First-principles data

Calculations on an In atom (with a share of the trapped electrons; neighbours O at 2.14, 2.14 and 2.17 Å; nearest metal Ga at 2.65 Å; 1.52 Å from the defect) at an O vacancy (charge 0; the missing O was bonded to 1 In and 2 Ga; nearest metals In at 1.5 Å, Ga at 1.6 Å, Ga at 2.4 Å, Zn at 2.7 Å and In at 3.4 Å) in amorphous oxide with a metal composition of In:Ga:Zn = 3:1:1 with r²SCAN (remark: a learned potential made the glass) yield a gain of s electrons in the atom's sphere (relative to the same atom without the defect) of 0.16.
Calculations on a Ga atom (with a share of the trapped electrons; neighbours O at 1.86, 1.89 and 1.94 Å; nearest metal In at 2.69 Å; 1.48 Å from the defect) at an O vacancy with one H 3.2 Å away (charge -1; as H on metal; the missing O was bonded to 1 In, 1 Ga and 2 Zn; the metals nearest to the vacant site are Ga at 1.5 Å, In at 1.9 Å, Zn at 2.2 Å, In at 3.0 Å and In at 3.6 Å) in amorphous oxide with a metal composition of In:Ga:Zn = 2:1:2 with r²SCAN (remark: a learned potential made the glass; metals trap two of the electrons, and in HSE06 such forms are almost never as stable as charge +1) yield a gain of s electrons in the atom's sphere (relative to the same atom without the defect) of 0.08.
Calculations on an In atom (with a share of the trapped electrons; neighbours O at 2.11, 2.22 and 2.59 Å; nearest metal Zn at 2.64 Å; 3.1 Å from the defect) at interstitial H (charge -1; as a hydroxyl; nearest metals In at 2.6 Å, In at 2.6 Å, Ga at 2.7 Å, Ga at 2.8 Å and Ga at 3.0 Å) in amorphous oxide with a metal composition of In:Ga:Zn = 1:2:1 with r²SCAN (remark: a learned potential made the glass; metals trap two of the electrons, and in HSE06 such forms are almost never as stable as charge +1; includes a lasting rearrangement of the glass) yield a gain of s electrons in the atom's sphere (relative to the same atom without the defect) of 0.31.
With r²SCAN, we obtain for an In atom (with a share of the trapped electrons; neighbours O at 2.16, 2.17, 2.20 and 2.64 Å; nearest metal In at 2.83 Å; 4.54 Å from the defect) at interstitial H (charge -1; as a hydroxyl; nearest metals Ga at 2.5 Å, In at 2.6 Å, In at 2.7 Å, Ga at 2.8 Å and In at 3.5 Å) in amorphous ternary oxide containing indium and gallium in a mole ratio of 2 to 1 (remark: a learned potential made the glass; it may ionize in a larger cell; metals trap two of the electrons, and in HSE06 such forms are almost never as stable as charge +1) a gain of s electrons in the atom's sphere (relative to the same atom without the defect) of 0.21.
With r²SCAN, we obtain for a Zn atom (with a share of the trapped electrons; neighbours O at 1.92 and 2.15 Å; nearest metal Zn at 2.45 Å; 2.73 Å from the defect) at interstitial H (charge -1; as a hydroxyl; nearest metals Ga at 2.4 Å, Zn at 2.6 Å, Zn at 2.7 Å, Zn at 2.8 Å and Zn at 2.8 Å) in amorphous ternary oxide containing gallium and zinc in a mole ratio of 1 to 5 (remark: a learned potential made the glass; metals trap two of the electrons, and in HSE06 such forms are almost never as stable as charge +1; includes a lasting rearrangement of the glass) a gain of s electrons in the atom's sphere (relative to the same atom without the defect) of 0.15.
Calculations on an In atom (with a share of the trapped electrons; neighbours O at 2.08, 2.12, 2.17, 2.26 and 2.28 Å; nearest metal In at 2.71 Å; 2.68 Å from the defect) at interstitial H (charge -1; as a hydroxyl; nearest metals In at 2.4 Å, Ga at 2.6 Å, In at 2.6 Å, In at 2.7 Å and In at 2.8 Å) in amorphous ternary oxide containing indium and gallium in a mole ratio of 3 to 1 with r²SCAN (remark: a learned potential made the glass; it may ionize in a larger cell; metals trap two of the electrons, and in HSE06 such forms are almost never as stable as charge +1) yield a gain of s electrons in the atom's sphere (relative to the same atom without the defect) of 0.05.